Simulation summary

transition-state theory on rev-vdW-DF2//r²SCAN+rVV10 run on bare W(110) slab, reaction HBpin → C6H12BO2* + H* (by C-H scission; HBpin = pinacolborane), 1.13 nm² supercell, gas pressure 10 Pa (remark: this method missed its lab check on sticking probabilities; with estimated vibrations) finished: log10 of the rate constant of the reaction from the adsorbed state in s⁻¹ (250 °C) = 8.6
DFT-r2SCAN run on bixbyite In2O3 [Ia-3], Be on In's site, charge -1, on the In site with 6 O at 2.13 to 2.23 Å, atom: O with 3 In at 2.06 to 2.14 Å, 3.1 Å from the defect finished: Bader charge of O (ground state) = -1.26 e, change in the Bader charge of O (from the perfect crystal) = 0.03 e
ωB97M-V/SMD//B3LYP-D4 run on second transition state in the aqueous cleavage of the Si-O bond of Si(OH)F2-OSiH3 (a cluster model of SiO2) by acid hydrolysis with H3O⁺, 3 further explicit waters, etchant at 1 mol/L, associative path; at this point: H transfer finished: Si-O Wiberg bond order (bond to the leaving group) = 0.48, intrinsic atomic orbital charge on the central Si = 2.00 e, intrinsic atomic orbital charge on the leaving O = -0.91 e
PBE0-D3(BJ) on r²SCAN+rVV10 geometries run on CaMgSi2O6 (amorphous), reaction Mg-O + H2O → Mg-OH + H-O of one molecule with one Mg-O bond, at one 2.02 Å bond picked for a low transition state and for a low product, with the attacked Mg bonded to 5 O, and the leaving O to 1 Si, 1 Mg and 1 Ca at angles of 88° and 118° to the bond (remark: the same calculation in r2SCAN+rVV10 missed its lab check on reaction energies; a learned potential made the glass; other bonds change too; the search is unsure in glasses with a metal; the attacked bond doesn't fully break; includes a lasting rearrangement of the glass) finished: reaction energy (from the free gas and the empty glass, negative if favourable) = -1.12 eV